{"formula": "surface reaction H2O2_ads → OOH_ads + H_ads on Mo(110) with 10.7 × 10¹⁴ cm⁻² of preadsorbed O", "case": "1.12 nm² cell", "xc": "optB88-vdW//rev-vdW-DF2", "remark": "the same calculation in rev-vdW-DF2 missed its lab check on clean surfaces' barriers; the layer has a lower arrangement that the search missed; any barrier to entering the layer is left out; only an estimate, as no saddle converged", "ETS − E(gas-phase reactant) [eV]": 0.01}
{"formula": "the gas-phase protolysis Pt(CH3)(cod)(OH) + H2O → Pt(cod)(OH)2 + CH4", "case": "cod: 1,5-cyclooctadiene", "xc": "r2SCAN-D4//ωB97X-D3(BJ)", "remark": "the same calculation in ωB97M-V missed its lab check on transition metals' reaction enthalpies", "enthalpy of reaction at 298 K [kJ/mol]": -20.9}
{"formula": "Si2CN4", "sg": "No. 41", "case": "Ru_Si defect", "xc": "hybrid DFT (HSE06)", "nearest-neighbour Ru–N distance, charge state +1 [angstrom]": 1.82, "off-center displacement of Ru (charge state +1) [angstrom]": 0.19, "nearest-neighbour Ru–N distance, charge state 0 [angstrom]": 1.85, "off-center displacement of Ru (charge state 0) [angstrom]": 0.25, "nearest-neighbour Ru–N distance, charge state -1 [angstrom]": 1.96, "off-center displacement of Ru (charge state -1) [angstrom]": 0.35}
{"formula": "gaseous SiF(NMe2)3", "case": "name: tris(dimethylamino)fluorosilane", "xc": "binary-encounter-Bethe (BEB) theory on G0W0 levels//ωB97X-D3(BJ)", "remark": "this method missed its lab check", "maximum total electron-impact ionization cross section [Å²]": 29.4}
{"formula": "gaseous CrO2(OEt)2", "case": "name: diethoxodioxochromium", "xc": "B2GP-PLYP-D3(BJ)//ωB97X-D3(BJ)", "remark": "not checked against measurements; the double hybrid and the other functionals disagree; spin-contaminated; the ion is at best metastable", "adiabatic ionization energy [eV]": 12.77}
{"formula": "Pd(100) surface carrying 6.6 adsorbed chlorine atoms per nm², with no termination before adsorption", "case": "reaction HCl(g) → Cl(surface) + 1/2 H2(g), 1.21 nm² cell", "xc": "rev-vdW-DF2//r2SCAN+rVV10", "remark": "r2SCAN+rVV10 missed its lab check; its electronic state is in doubt; r2SCAN+rVV10's magnetism here may be an artefact", "mean ΔE_rxn from zero up to this coverage [eV]": -0.89}
{"formula": "α-In2Se3-type monolayer of Al2Se3 at the transition state of uniform reversal with its dipole opposite to the polar form's", "case": "the polar form is taken with its fourfold metal below and sixfold above, in an applied vertical field D/ε0, positive upward, atoms held fixed", "xc": "DFT (LDA)", "remark": "not checked against measurements", "relative energy with respect to the polar structure at 2 V/nm [meV per 5-atom cell]": 27.35}
{"formula": "amorphous indium gallium zinc oxide with an atomic ratio of In:Ga:Zn = 5:1:3", "case": "O atom (bonded to 2 In and 1 Ga; 2.61 Å from the defect) at an O vacancy holding one H (charge -1; as H on metal; the missing O was bonded to 4 In; nearest metals In at 1.8 Å, In at 1.9 Å, In at 2.1 Å, In at 2.8 Å and Ga at 3.7 Å)", "xc": "DFT (r2SCAN)", "remark": "not checked against measurements; a learned potential made the glass; it may ionize in a larger cell; metals trap two of the electrons, and in HSE06 such forms are almost never as stable as charge +1; without the cell's charged background, about 0.2 eV higher per unit of positive charge; with the core hole its sign may differ", "O 1s binding energy shift in the initial-state approximation, relative to the O mean in the pristine film [eV]": -0.36, "initial-state O 1s core-level binding energy shift relative to the same atom in the defect-free structure [eV]": -0.53}